According to DFT-r2SCAN, Ta diffusion along the coincidence interface of Ru(0001) with Si-terminated 3C-SiC(111) (surface cell ratio 4:3, misorientation 30°, ε1 = 1.4% and ε2 = 1.4% in SiC) (remark: this method missed its lab check; an idealized interface) has an excess energy of Ta on a substitutional site over the most favorable Ta configuration there of 0.00 eV and a relative energy of the substitutional Ta–vacancy pair on Ru sites, referenced to the most stable Ta state there of 2.03 eV. According to RPBE, Ta diffusion along the coincidence interface of Mo(110) with Ti-terminated TiN(111) (matched at 14:13 surface cells, rotated by 0.8°, TiN strained by 0.2% and -2.7%) (remark: the same calculation in r2SCAN missed its lab check; an idealized interface) has an excess energy of Ta on a substitutional site over the most favorable Ta configuration there of 0.00 eV and a relative energy of the substitutional Ta–vacancy pair on Mo sites, referenced to the most stable Ta state there of 2.58 eV. According to RPBE, bulk diffusion of Ta in fcc Rh (remark: the same calculation in r2SCAN missed its lab check) has an excess energy of Ta on a substitutional site over the most favorable Ta configuration there of 0.00 eV and a relative energy of the substitutional Ta–vacancy pair on Rh sites, referenced to the most stable Ta state there of 1.59 eV.